DFT results

r²SCAN gives GdLuO3 (R3c) a net magnetization of 0.0 μ_B/atom. GGA-PBE predicts that KNbN2 (I-42d) has a net magnetization of 0.0 μ_B/atom. r2SCAN+D4 predicts that RhSCl (P63mc) has a net magnetization of 0.0 μ_B/atom. r2SCAN+U gives SrLaMnFeO6 (R3) a crystallographic density Dx of 6.21 g/cc and an energy relative to competing phases of -18 meV atom⁻¹.